crystal	space group	system	theory	result
Ti₃Ta₃Ge₄	No. 5	-	N12	density of states within about 0.4 eV of the Fermi energy 0.428 states/eV per atom
In₂Al₅As₆Sb	No. 8	V(As)⁰ (site 1 of 6), cell size N_atoms = 42	HSE06	calculated electronic gap between occupied and empty levels 0.000 eV; highest spin moment of any atom 0.091 μ_B